crystal & case & functional & remark & largest change in d(Mo–O) from the free to the adsorbed molecule [Å] \\
\hline
MoOCl4 adsorbed on bare NiSi(010), in the setting Pnma, whose b is the shortest axis & coverage 0.89 per nm², intact & r²SCAN+rVV10 & the thin slab distorts; the surface is metastable, as it has a lower form; at best metastable, as a reacted form is lower in r2SCAN+rVV10 & 0.190 \\